GaCoFeGe (space group F-43m) | r²SCAN | mean atomic volume: 11.9 Å3/atom
SbTeI (space group P3m1) | r²SCAN | magnetic moment: 0.00 μB per atom
AcF3 (space group P63/m) | r²SCAN+rVV10 | mean atomic volume: 18.2 Å3/atom
BePtMn (space group P63/mmc) | r²SCAN | ρ: 11.29 g cm⁻³ | cohesive energy: 4.81 eV per atom | electronic density of states at the Fermi level N(EF): 0.417 per eV per atom
Cs3NiO6 (space group P-1) | r²SCAN+U (remark: the magnetic order is undecided) | largest atomic magnetic moment: 0.79 Bohr magnetons | μ0M: 0.10 T | lowest energy among non-FM spin configurations, referenced to FM: -5 meV per magnetic atom
Pd9Fe6Ce (space group R-3m) | r²SCAN | mean atomic volume: 14.8 Å3/atom
Mn3Br5 (space group Pm) | PBE+U | E_form: -0.99 eV per atom
Mn3Na4H2S6 (space group Cm) | r²SCAN | largest atomic magnetic moment: 4.08 Bohr magnetons | μ0M: 0.18 T | lowest energy among non-FM spin configurations, referenced to FM: -366 meV per magnetic atom
EuLaRbF6 (space group P-62c) | r²SCAN | mean atomic volume: 15.7 Å3/atom
Os3LuB2 (space group P6/mmm) | PBE | shear modulus: 131 GPa | Young's modulus (Y): 337 GPa
SnBa2Sb4 (space group P-4m2) | PBE | E_form: -0.56 eV per atom
TiMnI4 (space group C2/m) | r²SCAN+U+rVV10 | mean atomic volume: 34.2 Å3/atom
AlAuMnLi (space group F-43m), transition: Curie | PBE linear response | Curie-Weiss temperature from linear response: 1045 K | spin-wave bandwidth (linear response): 164 meV
zircon-type CrYO4 | PBE+U | magnetic moment: 0.17 μB per atom
Cu3Ba2P4 (space group Ibam) | r²SCAN | mean atomic volume: 19.9 Å3/atom
CuLi2P (space group P63/mmc) | HSE06 | ρ: 3.33 g cm⁻³ | formation energy ΔEcp relative to the most competing phases: -83 meV/atom